| Crystal | Theory | Remark | Reaction enthalpy at 298 K [eV] |
|---|---|---|---|
| the reaction TiCl4(g) + 12 SiH2I2(g) → TiSi2(s) + 6 SiI4(g) + 4 SiH3Cl(g) + 6 H2(g) | ωB97M(2) with measured sublimation enthalpies and rev-vdW-DF2's formation energy of the solid | the same calculation in ωB97M-V missed its lab check | -0.81 |
| overall deposition reaction WCl₅(g) + 5 Zn(C₂H₅)₂(g) → W(s) + 5 Zn(C₂H₅)Cl(g) + 5 C₂H₄(g) + 5/2 H₂(g) | CCSD(T) with measured sublimation enthalpies | - | -1.33 |
| reaction 1/3 [CuCl]3(g) → Cu(s) + 1/2 Cl2(g) | CCSD(T) with measured sublimation enthalpies | - | 1.08 |